Within DD-r2SCANH with spin-orbit coupling, stannite Cu2CdSiTe4 (space group I-42m) is found to have a lowest direct band-to-band transition energy minus band gap in DD-r2SCANH of 0.00 eV.

CaScO(BO₃) (space group Pnma) was studied in DD-r2SCANH, where its lowest direct band-to-band transition energy minus band gap in DD-r2SCANH equals 0.00 eV.

Within DD-r2SCANH with spin-orbit coupling, alpha-Bi2O2(SeO3) (space group Aem2) is found to have a lowest direct band-to-band transition energy minus band gap in DD-r2SCANH of 0.08 eV.

ordered MgGe₀.₅Si₀.₅As₂ (space group I-4) was studied in DD-r2SCANH with spin-orbit coupling, where its lowest direct band-to-band transition energy minus band gap in DD-r2SCANH equals 0.14 eV.

Within DD-r2SCANH with spin-orbit coupling, rubidium hexahydroxostannate(IV) (Rb₂Sn(OH)₆) (space group R-3) is found to have a lowest direct band-to-band transition energy minus band gap in DD-r2SCANH of 0.00 eV.

Within DD-r2SCANH with spin-orbit coupling, Sc₂GeO₅ (space group C2/c) is found to have a lowest direct band-to-band transition energy minus band gap in DD-r2SCANH of 0.01 eV.

Within DD-r2SCANH with spin-orbit coupling, lithium calcium germanate (Li₂CaGeO₄) (space group I-42m) is found to have a lowest direct band-to-band transition energy minus band gap in DD-r2SCANH of 0.02 eV.

wurtzite-derived Zn₂PN₃ was studied in DD-r2SCANH with spin-orbit coupling, where its lowest direct band-to-band transition energy minus band gap in DD-r2SCANH equals 0.79 eV.